Task: estimate the r2SCAN meta-GGA result for Rb₂HfBr₄I₂ (C2/m, No. 12) (+2.4% uniaxial deformation along [010]) (remark: without LO-TO splitting).
Answer: highest Γ-point phonon frequency 194 cm^-1

Task: estimate the PET-OMAD-S (machine-learned potential) result for Sn₃CSi₆ (Cm, No. 8).
Answer: average volume per atom 21 Å3/atom